Calculated properties

According to r²SCAN, a Ga atom (bonded to 4 O; 3.18 Å from the defect) at interstitial H (charge -1; as a hydroxyl; nearest metals Zn at 2.5 Å, Zn at 2.5 Å, Zn at 2.5 Å, Ga at 3.2 Å and Ga at 3.2 Å) in amorphous 1:2:1 indium-gallium-zinc oxide (remark: not checked against measurements; a learned potential made the glass; metals trap two of the electrons, and in HSE06 such forms are almost never as stable as charge +1; includes a lasting rearrangement of the glass; without the cell's charged background, about 0.2 eV higher per unit of positive charge; with the core hole its sign may differ) has a ΔE$_{B}$(Ga 1s, initial state) with respect to the pristine-film Ga average of 0.16 eV and a ΔE$_{B}$(Ga 1s, initial state) with respect to the same site in the defect-free cell of 0.18 eV. At the HSE06 ΔSCF level, a Zn atom (bonded to 4 O at 1.93 to 2.09 Å; 2.1 Å from the defect's centre; 6.8 Å into the amorphous InGaZnO4 from the interface) at an O vacancy (charge +2; 6.4 Å into the amorphous InGaZnO4 from the interface) in a stack of amorphous Al2O3 on amorphous InGaZnO4 (remark: atoms' shifts narrowly missed their lab check; one small model of the interface; includes a wider rearrangement of the stack; atoms move off their sites; the defect has rebonded away from its first site) shows a Zn 2p chemical shift from the average binding energy in the bulk-like region of the amorphous InGaZnO$_{4}$ in the absence of the defect of 0.45 eV. According to PBE0-D3(BJ)/SMD//B3LYP-D4 with no outer waters, the aqueous conversion of [Ag(H2O)5]⁺ (trigonal bipyramidal, singlet) to [Ag(H2O)4]⁺ (tetrahedral, singlet) (balanced by liquid water) (remark: not checked against measurements; a structure keeps a stray imaginary mode) has a standard Gibbs energy difference (products − reactants) at 25 °C of -3.1 kJ/mol. According to r2SCAN on r2SCAN+rVV10 geometries, a surface O atom (bonded to Hf, and to Ti of the adsorbate; 0.2 Å above the adsorbate-free surface's top heavy atom) beside intact adsorbed TiCl4 on a-HfO$_{2}$ (6.7 OH/nm²) (coverage 0.84 per nm²) (remark: one small patch, and a learned potential made the glass; a bond of the surface opens) has a ground-state QTAIM charge of O of -1.05 e and an atoms-in-molecules (AIM) charge on O with the core vacancy present and its charge counted of -0.68 e. According to PW6B95-D3(BJ)//ωB97X-D3(BJ), gaseous CoH(OH)(CO)2(NO) (remark: spin-contaminated) has a spin-state energy of the triplet with respect to the singlet of 29.0 kJ/mol. At the HSE06 on r2SCAN geometries level, an O atom (bonded to 1 In and 2 Ga; 3.90 Å from the defect) at interstitial H (charge +1; as a hydroxyl; nearest metals Ga at 2.4 Å, In at 2.6 Å, In at 2.6 Å, In at 2.9 Å and In at 3.2 Å) in amorphous In-Ga-O with In:Ga = 1:1 (remark: such values missed their lab check; a learned potential made the glass) shows a C_Q(¹⁷O) of -4.37 MHz. According to B2GP-PLYP-D3(BJ)//ωB97X-D3(BJ), the reaction GaHI$_{2}$(g) + e⁻ → GaHI(g) + I⁻(g) (remark: not checked against measurements) has a reaction threshold energy from thermochemistry at 0 K of 0.15 eV. At the r2SCAN+rVV10 level, polar orthorhombic (Pca21) Hf0.5Zr0.5O2 with La on 12.5% of the cation sites, Ce on 6.25% of the cation sites and compensating vacancies on 3.12% of the O sites (stress-free, one quasi-random Hf13Zr13La4Ce2O62 cell, single domain, axis 1 the long one and 3 along the polarization as counted from fluorite) (remark: not checked against measurements; the polar phase is strongly distorted) shows a piezoelectric tensor component e$_{33}$ of -0.70 C/m², a piezoelectric tensor component e$_{31}$ of -0.56 C/m², a piezoelectric tensor component e$_{32}$ of -0.79 C/m², a piezoelectric tensor component e$_{15}$ of 0.13 C/m² and a piezoelectric tensor component e$_{24}$ of 0.46 C/m². At the optB88-vdW//rev-vdW-DF2 level, the reaction Al(CH3)3* → Al(CH3)2* + CH3* on Al/Ni-terminated NiAl(110) precovered with 3.2 CH2CHCH2 per nm² (0.94 nm² cell) (remark: the same calculation in rev-vdW-DF2 missed its lab check on clean surfaces' barriers; the saddle has no imaginary mode on a rigid slab; it binds differently on the clean surface) shows a transition-state destabilization relative to the clean surface, both energies referenced to the gas (positive = less stable) of 0.42 eV. According to PBEsol + Boltzmann transport with a constant mean free path, Mo2SbS2 (P21/m) (r2SCAN structure, axes b < a < c) (remark: the same calculation in r2SCAN missed its lab check; so anisotropic that a polycrystal's value can lie far from the mean) has an ordinary ⟨R$_{H}$⟩ (295 K, B → 0, orientation average) of 4.31 ×10⁻¹⁰ m³/C. At the DD-PBE0 on HSE06 geometries level, As$_{\mathrm{Si}}$-Vac$_{\mathrm{Si}}$ in α-quartz SiO$_{2}$ (P3$_{2}$21, no. 154) (charge 0, spin 1/2, about C1 symmetry, nucleus: Si with 4 O at 1.61 to 1.62 Å, 3.12 Å from the atom with the most spin) (remark: the isotropic part lacks core polarization) shows a ²⁹Si a$_{iso}$ of 0.06 MHz and a silicon-29 dipolar hyperfine coupling constant (A∥ − A$_{iso}$)/2 of -0.43 MHz. According to r2SCAN+rVV10, the reaction SnH2* + F* + SiH4(g) → SnH3* + SiH3F(g) at a top Sn atom (originally bonded to 5 O and 1 F) on fluorinated (110) surface of rutile SnO$_{2}$ bearing 9.3 F atoms per nm² (1.29 nm² cell) (remark: not checked against measurements; a state may be metastable; sensitive to the slab's thickness) has a reaction energy for uptake of the ligand of 1.10 eV. At the transition-state theory on rev-vdW-DF2//r2SCAN+rVV10 (no better than guessing on published processes) level, the initial uptake of HfCl4 after the inhibitor (dimethylamino)trimethylsilane (100 Pa; a full layer wherever it stays) on Co(0001), with a full layer of H in fcc hollows versus amorphous SiO2 with 4.1 OH per nm² (precursor at 10 Pa) (remark: this method missed its lab check on sticking probabilities; first steps on ideal surfaces, not a film's selectivity; one patch of a glass that a learned potential made; the limits are for a further step that takes 1 s or no time; the slab has a lower form; this approach missed its lab check on selectivity; uptake on H-covered Co may be too high; uptake on SiO2 may be too high) shows a lower limit of log10 of the uptake rate on H-covered Co over that on SiO2 (150 °C) of -7.1, a lower limit of log10 of the uptake rate on H-covered Co over that on SiO2 (250 °C) of -8.0, a upper limit of log10 of the uptake rate on H-covered Co over that on SiO2 (150 °C) of 4.9 and a upper limit of log10 of the uptake rate on H-covered Co over that on SiO2 (250 °C) of 4.0. According to HSE06 (relaxed in HSE06), O interstitial in amorphous Ga-Zn-O (Ga:Zn = 2:1) (at a site where it rests at charge 0 as a peroxide ion, with O bonded to Ga at 1.86 Å, Ga at 1.92 Å, and O bonded to Ga at 2.04 Å, Zn at 2.11 Å, Fermi level at the conduction band minimum, against ½O2) (remark: a learned potential made the glass; not checked against measurements, and a related check on crystals missed; one site in one model; a lower form of another sort isn't counted) has an E$_{form}$, charge state -1 of -0.35 eV. According to rev-vdW-DF2, a layer of NH$_{2}$ adsorbed on the silicon-terminated (021) face of ZrSi$_{2}$ (indexed with c < a < b) (0.92 nm² cell) (remark: not checked against measurements) has an average formation energy per adsorbate at a coverage of 1.1 nm⁻², relative to gas-phase NH$_{3}$ and H$_{2}$ of -1.48 eV, an average formation energy per adsorbate at a coverage of 4.4 nm⁻², relative to gas-phase NH$_{3}$ and H$_{2}$ of -1.02 eV and an average formation energy per adsorbate at a coverage of 6.6 nm⁻², relative to gas-phase NH$_{3}$ and H$_{2}$ of -0.83 eV. According to r2SCAN+rVV10, acetylacetone (enol) adsorbed on hydroxylated wurtzite ZnO(0001), with 5.6 bridging OH per nm² (coverage 0.92 per nm², intact) (remark: the slab has an unscreened polarization field; at best metastable, as a reacted form is lower in r2SCAN+rVV10; a bond of the surface opens) has a net atoms-in-molecules (Bader) charge on the adsorbate of -0.07 e and a change in vacuum level on adsorption of 0.90 eV. According to PBE0-D3(BJ)//ωB97X-D3(BJ), the gas-phase dissociation W(iPr)F5 → WF5 + iPr (remark: not checked against measurements) has a bond cleavage energy at 0 K of 1.81 eV. According to DD-PBE0, substitutional N on the O site in amorphous In-Zn-O (In:Zn = 5:1) (at an O site originally bonded to Zn at 1.93 Å, In at 2.10 Å, In at 2.14 Å, Fermi level at the conduction band minimum, against ½N2 and ½O2) (remark: a learned potential made the glass; not checked against measurements, and a related check on crystals missed; one site in one model) has an E$_{form}$, charge state +1 of 4.54 eV and an E$_{form}$, charge state -1 of 4.31 eV. At the r2SCAN-D4//ωB97X-D3(BJ) level, the gas-phase DI channel e⁻ + SiCl(NH$_{2}$)$_{2}$ → 2e⁻ + Si(NH$_{2}$)$_{2}$⁺ + Cl (remark: not checked against measurements) shows a reaction threshold energy from thermochemistry at 0 K of 11.01 eV. According to RPBE, diffusion of the Sc vacancy along the Σ5 (210)[001] symmetric tilt grain boundary in L12 Al3Sc (remark: not checked against measurements) has a migration energy barrier in the [001] direction of 1.74 eV, a migration energy barrier in the [1$\bar{2}$0] direction of 2.26 eV, a lowest-direction migration energy relative to bulk of -1.49 eV and a migration barrier in the easiest direction minus the bulk's, plus the segregation energy of -1.75 eV. At the PBEsol level, Mg on In's site in ZnInGaO4 (R3m) (ordered model, charge -1) shows a shortest Mg–O distance around Mg (×3) of 2.15 Å, a force constant k of the Mg–O stretch (3 nearest O atoms) of 1.0 eV/Å², a distance from Mg to each of its 4th through 6th closest O neighbors of 2.16 Å and a Mg–O stretching force constant for the 4th to 6th nearest O atoms of 0.9 eV/Å². At the r2SCAN-D4//ωB97X-D3(BJ) level, the reaction GeF$_{2}$(NH$_{2}$)$_{2}$(g) → GeF$_{2}$(NH$_{2}$)(g) + NH$_{2}$(g) (remark: not checked against measurements) shows a bond cleavage energy at 0 K of 3.51 eV. According to LDA, orthorhombic antipolar ZrO$_{2}$ (space group No. 61, Pbca) containing titanium on 6.25% of its cation sites (clamped to the polar phase's (111) plane at +3% biaxial strain, in its own lowest orientation, one quasi-random Zr30Ti2O64 cell) (remark: not checked against measurements; the polar phase is strongly distorted) has a relative energy with respect to the ferroelectric Pca2_1 film of 16.7 meV per formula unit. At the r²SCAN level, an In atom (bonded to 6 O; 3.95 Å from the defect) at interstitial H (charge -1; as a hydroxyl; nearest metals In at 2.3 Å, In at 2.4 Å, In at 2.4 Å, In at 2.8 Å and In at 2.9 Å) in amorphous 3:1:2 indium-gallium-zinc oxide (remark: such values missed their lab check, which had only other elements; a learned potential made the glass; it may ionize in a larger cell; metals trap two of the electrons, and in HSE06 such forms are almost never as stable as charge +1) shows a ¹¹⁵In quadrupolar coupling constant C_Q of -231 MHz and an electric field gradient asymmetry parameter of 0.34.